Computed values

Compound & Symmetry & Case & Functional & Remark & Result \\
\hline
antipolar orthorhombic (Pbca) Hf$_{0.5}$Zr$_{0.5}$O$_{2}$ doped with 6.25 cat.% Ge & - & polar-phase (001) in-plane lattice, ε$_{∥}$ = -3%, this phase in its lowest-energy epitaxial orientation, single quasirandom Hf$_{15}$Zr$_{15}$Ge$_{2}$O$_{64}$ supercell & r²SCAN+rVV10 & - & cell volume normalised by the number of cation sites 32.66 Å³; σ$_{∥}$ (mean in-plane stress, tensile positive) -2.3 GPa \\
amorphous InGaZnO4 of low density (4.75 g/cm³) & - & O atom (bonded to 2 In, 1 Ga and 1 Zn; 3.20 Å from the defect) at interstitial H (charge +1; as a hydroxyl; nearest metals Zn at 2.5 Å, In at 2.6 Å, Zn at 2.6 Å, In at 2.8 Å and In at 3.0 Å) & r²SCAN & not checked against measurements; a learned potential made the glass; without the cell's charged background, about 0.2 eV higher per unit of positive charge; with the core hole its sign may differ & O 1s binding energy shift without final-state effects, relative to the O average in the defect-free film 0.84 eV; defect-induced initial-state shift in the O 1s binding energy of the same atom 0.32 eV \\
alpha-Al$_{3}$Y & - & - & RPBE + Boltzmann transport & the same calculation in r2SCAN missed its lab check & electron-phonon resistivity at 673 K along [100] 63.2 μΩ-cm; ρ$_{ph}$ along the c axis at 673 K 27.3 μΩ-cm; orientationally averaged phonon-limited resistivity at 673 K 43.9 μΩ-cm \\
bare Si(100), with buckled dimers (p(2×2)) & - & surface Si atom (bonded to 3 Si, and to I of the adsorbate; 0.3 Å below the adsorbate-free surface's top heavy atom) beside reacted HI (split into I (on Si) and H (on Si)), coverage 0.85 per nm² & PBEsol ΔSCF on r²SCAN+rVV10 geometries & its lab check passed, but had no case like this; other products may be lower & Si 2p3/2 binding energy (referenced to the vacuum level of the adsorbate-free surface, calibrated to one measured line) 104.88 eV; Si 2p3/2 CLS relative to the substrate component 0.54 eV \\
GaN & - & F$_\text{N}$ defect, spin state with total moment 1 μB for defect charge +1 and 0 μB for defect charge 0 & DD-r²SCAN & one charge is never the lowest (negative U) & (0/+1) level relative to the valence band maximum 2.75 eV; (0/+1) level's depth below the conduction band minimum 0.94 eV \\
amorphous oxide of Ga and Zn in the atomic ratio 1:5 & - & Zn atom (bonded to 4 O; 3.88 Å from the defect) (the higher in coupling of 2 such) at an O vacancy holding one H (charge -1; as H on metal; the missing O was bonded to 4 Zn; nearest metals Zn at 1.8 Å, Zn at 1.8 Å, Zn at 2.2 Å, Zn at 2.7 Å and Zn at 3.3 Å) & HSE06 on r²SCAN geometries & such values missed their lab check; a learned potential made the glass; metals trap two of the electrons, and in HSE06 such forms are almost never as stable as charge +1 & electric quadrupole interaction constant C_Q(⁶⁷Zn) 10.7 MHz \\
W (110), bare & - & methoxo(methyl)bis(methylcyclopentadienyl)hafnium adsorbed on a full inhibitor layer of aniline (bound by aniline → C6H6N* + ½ H2; 2.0 per nm²), surface cell area 1.48 nm² & r²SCAN+rVV10 & not checked against measurements & non-dissociative adsorption energy (negative if bound) -1.13 eV \\
polar orthorhombic (Pca21) ZrO2 with Ga on 6.25% of the cation sites and F on 3.12% of the anion sites & - & stress-free, one quasi-random Zr30Ga2O62F2 cell, uniform polarization reversal through the tetragonal structure & r²SCAN & the same calculation in r2SCAN+rVV10 missed its lab check; real films switch at far lower fields & ideal coercive field from the steepest point of the switching energy profile, forward 7.6 MV/cm; E$_{c}$,int from the path's maximum slope, backward direction 4.4 MV/cm \\
Mo(PhEt)2 adsorbed on Mo(110) precovered with 4.6 H per nm² & - & 1.75 nm² cell, PhEt: ethylbenzene & optB88-vdW//rev-vdW-DF2 & the same calculation in rev-vdW-DF2 missed its lab check on clean surfaces & adsorption energy (negative values indicate binding) -1.87 eV; change in adsorption energy relative to the clean surface (positive = weaker binding) 0.23 eV \\
R-stacked bilayer of trigonal prismatic MoSe$_{2}$ with the top-layer anions directly above the bottom-layer metal atoms & - & out-of-plane pressure of 1 GPa, stacking labeled bottom to top, anions in uppercase & HSE06-D3(BJ) on r²SCAN+rVV10 geometries & not checked against measurements & potential step (top vacuum minus bottom vacuum) -61.0 mV \\
amorphous oxide of Ga and Zn in the atomic ratio 1:1 & - & O atom (neighbours Ga at 1.83 Å (which has 3 O), Ga at 1.86 Å (4 O), Zn at 1.94 Å (4 O); 5.49 Å from the defect) at an O vacancy holding one H (charge 0; as H on metal; the missing O was bonded to 3 Ga; nearest metals Ga at 1.8 Å, Ga at 1.9 Å, Ga at 2.3 Å, Zn at 3.1 Å and Zn at 3.2 Å) & LAK on r²SCAN geometries & not checked against measurements; a learned potential made the glass; this form is never the stable one in HSE06 & A$_{iso}$(¹⁷O) -45.9 MHz; oxygen-17 principal hyperfine parameter A of smallest magnitude -28.4 MHz; ¹⁷O hyperfine coupling A$_{yy}$ (intermediate-magnitude principal value) -29.0 MHz; ¹⁷O HFC tensor principal value of greatest magnitude -80.4 MHz \\
Si$_{2}$N$_{2}$O/Si(001) & - & Si atom (bonded to 2 O at 1.59 to 1.62 Å and 2 N at 1.73 Å; bonded to the added O; 3.5 Å into the amorphous Si2N2O from the interface) at a Si dangling bond (backed by two N and one O) with added OH (charge 0; 3.9 Å into the amorphous Si2N2O from the interface) in a stack & PBEsol ΔSCF on HSE06 geometries & atoms' shifts narrowly missed their lab check; one small model of the interface; the frozen core made Si's shifts 12% too large in test molecules; includes this model's interface dipole & Si 2p CLS vs. the average BE inside defect-free Si 2.43 eV; initial-state term of the Si 2p XPS chemical shift, measured from the mean peak position within the Si layer of the defect-free model 0.73 eV; Si 2p BE shift due to core-hole screening, relative to the mean line inside the Si in the absence of the defect 1.70 eV \\
α-Al$_{2}$O$_{3}$ & R$\bar{3}$c & C$_\text{Al}$-F$_\text{O}$, q = +2 & r²SCAN & such values missed their lab check & initial-state O 1s core-level shift (CLS) in binding energy vs. pristine bulk, mean over 2 atoms 1.6 Å from the defect centre 3.31 eV; initial-state O 1s core-level shift ΔE$_{B}$ with respect to the perfect crystal for the atom at 2.3 Å from the defect centre -0.36 eV; oxygen 1s initial-state core-level shift (CLS) in binding energy with respect to the pristine crystal, for the one atom with the lower value among 2 inequivalent types 2.4 Å from the center of the defect -0.35 eV; O 1s BE shift vs. defect-free bulk in the initial-state approximation (single atom 2.4 Å from the defect centre, higher-valued of 2 environments at this distance) 3.25 eV; initial-state O 1s core-level shift ΔE$_{B}$ with respect to the perfect crystal for the atom at 2.5 Å from the defect centre 1.08 eV; oxygen 1s initial-state core-level shift (CLS) in binding energy with respect to the pristine crystal, for the one atom with the lower value among 2 inequivalent types 3.5 Å from the center of the defect 0.35 eV \\
gaseous Sb(vinyl)3 & - & name: trivinylantimony & CCSD(T)//ωB97X-D3(BJ) & not checked against measurements & vertical ionization potential 8.50 eV; adiabatic ionization energy (AIE) including structural rearrangement of the cation 6.81 eV \\
dried amorphous SiO2, with strained, exposed Si and 1.4 free OH per nm² & - & C atom (in C7H5CoO2; bonded to O and Co) of reacted CoCp(CO)2 (inserted into a surface Si-O bond), coverage 0.69 per nm² & r²SCAN ΔSCF on r²SCAN+rVV10 geometries & not checked against measurements; one small patch, and a learned potential made the glass; the surface is metastable, as it has a lower form; other products may be lower; less sure, as electrons probably drifted into a level that the hole pulls down & core-level C 1s binding-energy shift (relative to C bonded to O and Co in gaseous CoCp(CO)2) 0.53 eV; final-state (screening) part of the C 1s shift (relative to C bonded to O and Co in gaseous CoCp(CO)2) -0.79 eV \\
layer of atomic O on the Ni-terminated δ-Ni2Si(100) surface & - & axes b < a < c, 5.7 O atoms/nm² & BEEF-vdW on rescaled rev-vdW-DF2 geometries & the same calculation in rev-vdW-DF2 missed its lab check on pure metals; the clean slab may be magnetic; metastable, as a structure with a displaced host atom lies lower & mean adsorption energy per O atom (O taken from gaseous H2O minus H2, negative if exothermic) -0.13 eV \\